Simulation summary

We ran r²SCAN on trigonal EuRhTeO₆ (P3̄1c) and found that its partial DOS of Eu 5d states at EF per eV and Eu atom is 0.015, its partial DOS of Eu 4f states at EF per eV and Eu atom is 1.63, its partial DOS of Rh 4d states at EF per eV and Rh atom is 0.81, its partial DOS of Te 5s states at EF per eV and Te atom is 0.004, its partial DOS of Te 5p states at EF per eV and Te atom is 0.011 and its partial DOS of O 2p states at EF per eV and O atom is 0.10.
When RaGdCuSe3 (Cmcm) is calculated with r2SCAN+rVV10, the electron mass parallel to the a-axis is 0.37 m0, the electron effective mass along the b axis is 0.72 m0 and the me*[001] is 0.89 m0.
We ran r²SCAN on orthorhombic TiNb₁₂Al₃ (Pmmm) and found that its B0 is 166 GPa.
We ran r²SCAN on Y4RhIn3 (P4/mmm) and found that its B0 is 70 GPa.
We ran r2SCAN+rVV10 on tetragonal CaMgBi₂ (I4/mmm) and found that its C_abs/V of a small sphere in water (400–700 nm) is 8.3 μm²/μm³ and its C_abs/V of a small sphere in water (700–1350 nm) is 12 μm²/μm³.
We ran GW (G0W0@r2SCAN) on hexagonal Zr₂N₂Se (P6₃/mmc) and found that its calculated band gap is 1.19 eV.
We ran r²SCAN on orthorhombic TaNbB (Cmcm) and found that its number of 5d electrons per tantalum atom in filled states is 3.9, its centre of gravity of the occupied Ta 5d states with respect to the Fermi energy is -1.76 eV, its number of 4d electrons per niobium atom in filled states is 4.1, its centre of gravity of the occupied Nb 4d states with respect to the Fermi energy is -2.50 eV, its number of 2p electrons per boron atom in filled states is 2.5 and its centre of gravity of the occupied B 2p states with respect to the Fermi energy is -3.94 eV.
When hexagonal Sr₂LaCu₆ (P6/mmm) is calculated with r²SCAN, the imaginary part of the dielectric constant due to interband transitions at 3 eV is 8.6 and the imaginary part of the dielectric constant due to interband transitions at 5 eV is 3.2.
When monoclinic HgBiSb (C2/m) is calculated with HSE06, the calculated band gap is 0.00 eV.
We ran r2SCAN+rVV10 shifted to the HSE06 gap on monoclinic GeN₂I₂ (C2/m) and found that its RI (λ = 589 nm, ⊥ ab plane) is 2.40, its nb(589 nm) is 2.65 and its RI at 589 nm (along a) is 2.68.
When tetragonal La₂Ni₄AgSn₃ (P4̄m2) is calculated with r²SCAN, the electronic density of states at the Fermi level N(EF) is 0.71 per eV per atom.
We ran r²SCAN on tetragonal MgCrON (P4/mmm) and found that its nearest-neighbour Cr–N distance is 2.03 angstrom and its nearest-neighbour Mg–O distance is 2.03 angstrom.
We ran r²SCAN on tetragonal Ru₂PdZn₉ (P4/mmm) (remark: metallic, and in good metals electrons carry most of the heat) and found that its Pugh's ductility index (B/G) is 3.83, its longitudinal sound velocity is 4.65 km s⁻¹, its speed of sound (transverse waves) is 2.05 km s⁻¹, its average sound velocity is 2.31 km s⁻¹, its Debye characteristic temperature is 288 K and its minimum phonon thermal conductivity is 0.86 W/mK.
We ran r²SCAN on orthorhombic TaNb₂Pd (Cmmm) and found that its V/N is 17.1 A^3/atom.
When orthorhombic TlAtCl₄ (Fddd) is calculated with r2SCAN+rVV10, the number of 6s electrons per thallium atom in filled states is 2.0, the band center ε_6s − E_VBM of occupied Tl states is -3.48 eV, the number of 6p electrons per thallium atom in filled states is 0.7, the number of 6p electrons per astatine atom in filled states is 3.8, the number of 3p electrons per chlorine atom in filled states is 5.4 and the band center ε_3p − E_VBM of occupied Cl states is -2.51 eV.
When CaIr4Ge6 (I-42m) is calculated with r²SCAN, the lightness in the CIE L*a*b* color space is 72, the a* is -1, the b* (CIELAB color) is -4 and the colour coordinate C* (CIELAB) is 4.